bcc columbium(110) surface (9.3 Å film) was studied in EAM (force field), where its surface energy equals 2.04 J/m2. When Nb (Im-3m) is measured, the mean surface energy is 2.1 J/m² (high temperature, near melting point).
Within PBE, the (001) surface plane of tetragonal zirconium orthogermanate (ZrGeO4) (space group I41/a) (5.3 Å film) (remark: doubtful: it includes the strain energy of another functional's geometry) is found to have a surface energy of 0.76 J/m2.
rhombohedral Hf2Zr2CN3(11-20) surface (space group R3m) (8.1 Å film) was studied in PET-OMAD-S (machine-learned potential), where its surface energy equals 3.01 J/m2.
The (001) surface plane of galena (lead monosulfide) (8.8 Å film) was studied in PBE, where its surface energy equals 0.24 J/m2.
Within PET-OMAD-S (machine-learned potential), the (11-20) surface plane of rhombohedral caesium hexafluoroarsenate (CsAsF6) (space group R-3) (3.7 Å film) is found to have a surface energy of 0.08 J/m2.
Within r2SCAN, zinc-blende gallium monophosphide(110) surface (3.8 Å film) (remark: doubtful: it includes the strain energy of another functional's geometry) is found to have a surface energy of 0.72 J/m2. Measurements on it find a surface energy of 1.5 J/m² (single crystal, (110) face, indentation bend fracture).
The (100) surface of Ta2CN (space group Imm2) (4.5 Å film) was studied in PBEsol, where its surface energy equals 3.25 J/m2.
orthorhombic ordered Mg0.5Cd0.5ScV(100) surface (space group Cmmm) (3.8 Å film) was studied in PBEsol, where its surface energy equals 1.26 J/m2.
Within WC, rhombohedral ordered Sc0.5Al0.5N(11-20) surface (space group R-3m) (7.6 Å film) (remark: doubtful: it includes the strain energy of another functional's geometry) is found to have a surface energy of 3.10 J/m2.
Within PET-MAD-S 1.6 (machine-learned potential), the (110) surface of LaVN2F2 (space group Imma) (5.3 Å film) is found to have a surface energy of 0.68 J/m2.
rhombohedral Sc2CSe(11-20) surface (space group R-3m) (7.0 Å film) was studied in PBE, where its surface energy equals 1.37 J/m2.
Within PBE, hexagonal Sr3CrN3(0001) surface (space group P63/m) (5.3 Å film) (remark: doubtful) is found to have a surface energy of 0.58 J/m2.
rhombohedral CSi7(11-20) surface (space group R3m) (3.7 Å film) was studied in PBEsol, where its surface energy equals 0.87 J/m2.
Within LAK, rhombohedral ordered CsBr0.5Cl0.5(11-20) surface (space group R-3m) (7.5 Å film) (remark: doubtful: it includes the strain energy of another functional's geometry) is found to have a surface energy of 0.25 J/m2.
Within PET-OMat-S (machine-learned potential), the (101) surface of tetragonal InTe (space group I4/mcm) (5.5 Å film) is found to have a surface energy of 0.10 J/m2.
Within r2SCAN, bcc indium metal(001) surface (7.4 Å film) is found to have a surface energy of 0.36 J/m2. As measured, In (I4/mmm) has a mean surface energy of 0.63 J/m² (generally measured just below melting point).
Within WC, tetragonal AlB2N3(100) surface (space group I-4m2) (6.8 Å film) (remark: doubtful: it includes the strain energy of another functional's geometry) is found to have a surface energy of 2.56 J/m2.
The (110) surface of Mg2SSe (space group P4/mmm) (8.0 Å film) was studied in r2SCAN, where its surface energy equals 0.43 J/m2.
Within PBEsol, tetragonal In2GaSb3(100) surface (space group I-4m2) (6.8 Å film) is found to have a surface energy of 0.51 J/m2.
Within SevenNet-0 (machine-learned potential), hexagonal Ba2PtAuAs2(11-20) surface (space group P-6m2) (8.9 Å film) is found to have a surface energy of 0.50 J/m2.
The (0001) surface plane of quartz (silicon(IV) oxide) (space group P3121) (7.3 Å film) was studied in PBEsol (remark: doubtful: it includes the strain energy of another functional's geometry), where its surface energy equals 2.36 J/m2. Experimentally, SiO2 (quartz, P3121) has a mean surface energy of 0.78 J/m² (powder).
Within PBE, cubic LiMg2Ag(110) surface (space group Fm-3m) (7.1 Å film) is found to have a surface energy of 0.79 J/m2.
monoclinic ordered Sn0.5Ge0.5Te(010) surface (space group Cm) (6.4 Å film) was studied in SevenNet-l3i5 (machine-learned potential), where its surface energy equals 0.30 J/m2.
Within r2SCAN, orthorhombic ordered Hf0.5Zr0.5O2(010) surface (space group Pmmn) (8.9 Å film) (remark: doubtful: it includes the strain energy of another functional's geometry) is found to have a surface energy of 1.68 J/m2.
Within rVV10, orthorhombic ordered TiSe0.5S0.5(100) surface (space group Imm2) (4.9 Å film) (remark: doubtful: it includes the strain energy of another functional's geometry) is found to have a surface energy of 1.34 J/m2.
Within PBE+D3(BJ), orthorhombic CuAlH4(100) surface (space group Cmmm) (8.8 Å film) (remark: doubtful: it includes the strain energy of another functional's geometry) is found to have a surface energy of 1.23 J/m2.
Within LDA, the (001) surface plane of monoclinic lanthanum yttriate (LaYO3) (space group C2/m) (11.4 Å film) is found to have a surface energy of 0.93 J/m2.
Within rev-vdW-DF2, trigonal Cd2ZnTe3(11-20) surface (space group P3m1) (9.2 Å film) (remark: doubtful: it includes the strain energy of another functional's geometry) is found to have a surface energy of 0.31 J/m2.
Within PBEsol, tetragonal LaSi2NbO8(100) surface (space group I-4m2) (10.3 Å film) is found to have a surface energy of 0.44 J/m2.
The (110) surface of CoCuAl2 (space group P4/mmm) (4.0 Å film) was studied in PBEsol, where its surface energy equals 1.86 J/m2.
Within r2SCAN, trigonal LiFeSSe(11-20) surface (space group P3m1) (8.8 Å film) (remark: doubtful) is found to have a surface energy of 0.04 J/m2.
orthorhombic HgGeSe2(100) surface (space group Pmn21) (9.8 Å film) was studied in PW91 (remark: doubtful: it includes the strain energy of another functional's geometry), where its surface energy equals 0.26 J/m2.